We ran r²SCAN+SOC on BaPtPdIn2(100) (#129) (4.7 Å film) (remark: doubtful) and found that its electronic DOS in a window of about ±0.2 eV centered on the Fermi energy is 0.462 states/eV per atom.

When the (100) surface of InGa2Sn (P4/nmm) (9.8 Å film) is calculated with TM, the electronic DOS in a window of about ±0.2 eV centered on the Fermi energy is 0.492 states/eV per atom.

When a 2D form of 4H(a)-TaSe2 (3 layers) is calculated with r²SCAN+D3(BJ), the electronic DOS in a window of about ±0.2 eV centered on the Fermi energy is 0.771 states/eV per atom.

We ran hybrid DFT (HSE06) on Ta5Co(010) (#65) (13.3 Å film) and found that its electronic DOS in a window of about ±0.2 eV centered on the Fermi energy is 0.699 states/eV per atom.

When the (0001) surface of MoPt3Ni3 (P63/m) (6.4 Å film) is calculated with DFT (r2SCAN), the electronic DOS in a window of about ±0.2 eV centered on the Fermi energy is 0.929 states/eV per atom.

When YCo2Ge2 (#129) is calculated with DFT (r2SCAN), the electronic DOS in a window of about ±0.2 eV centered on the Fermi energy is 0.713 states/eV per atom.

We ran vdW-DF2 on the (100) surface of Pd2Cu2InSn (I4mm) (7.5 Å film) and found that its electronic DOS in a window of about ±0.2 eV centered on the Fermi energy is 0.405 states/eV per atom.

We ran DFT (LDA) on BaPdSiGe2(100) (#107) (6.8 Å film) (remark: doubtful) and found that its electronic DOS in a window of about ±0.2 eV centered on the Fermi energy is 0.512 states/eV per atom.

We ran r²SCAN+rVV10 on Pd2Ga2Al(11-20) (#164) (8.4 Å film) (remark: doubtful) and found that its electronic DOS in a window of about ±0.2 eV centered on the Fermi energy is 0.378 states/eV per atom.

When a (010) thin film of Al2Cu (about 8 Å thick ({110} on the underlying cubic axes), with Ni for the outermost Cu) is calculated with DFT (PBEsol), the electronic DOS in a window of about ±0.2 eV centered on the Fermi energy is 0.365 states/eV per atom.

We ran DFT (LDA) on Ti5Ru3 (#123) and found that its electronic DOS in a window of about ±0.2 eV centered on the Fermi energy is 0.722 states/eV per atom.

We ran optB88-vdW on the (101) surface of Ca5PdAg4 (P4/mmm) (3.5 Å film) and found that its electronic DOS in a window of about ±0.2 eV centered on the Fermi energy is 0.790 states/eV per atom.

We ran DFT (LDA) on Sc3SiSe(001) (#11) (15.1 Å film) and found that its electronic DOS in a window of about ±0.2 eV centered on the Fermi energy is 0.835 states/eV per atom.

We ran hybrid DFT (HSE06) on the (100) surface of ScAu3 (Pmmn) (7.2 Å film) and found that its electronic DOS in a window of about ±0.2 eV centered on the Fermi energy is 0.262 states/eV per atom.

We ran r²SCAN+D3(BJ)-ATM on the (11-20) surface of Ag2Cu5 (R-3m) (4.0 Å film) (remark: doubtful) and found that its electronic DOS in a window of about ±0.2 eV centered on the Fermi energy is 0.253 states/eV per atom.

We ran SCAN+rVV10 on a (110) thin film of RhPdZnGa (about 8 Å thick, with Al for the outermost Ga) (remark: doubtful) and found that its electronic DOS in a window of about ±0.2 eV centered on the Fermi energy is 0.359 states/eV per atom.